Simulation summary

crystal, space group, theory, result
ClCrO₄Tl, "P4/n, #85", r²SCAN+U, calculated density 4.75 g cm⁻³; energy relative to competing phases 37 meV per atom
Ta2Ir8Si, P4/mmm, r²SCAN, bulk modulus 321 GPa
Tm-Zr-Ga compound TmZrGa₄, "I4̄m2, #119", r²SCAN, calculated density 8.01 g cm⁻³; energy relative to competing phases 93 meV per atom; N(E_F) 0.37 per eV per atom
NaBaMnAlS4, I-4, HSE06, heat of formation -1.56 eV per atom